First-principles data

Compound	Symmetry	Method	Remark	Formation energy referenced to the Cmmm phases of Sc₄As₃S and Sc₄P₃S [meV atom⁻¹]
Sc₄AsP₂S	Cmmm	r²SCAN+SOC	doubtful: it includes the strain energy of another functional's geometry	7.902